Calculations on RbNbMo2Se6 [P-62m] with HSE06 yield a calculated energy gap of 1.41 eV.

With HSE06, we obtain for Tl2Ba2Te3 [I213] a calculated energy gap of 1.89 eV.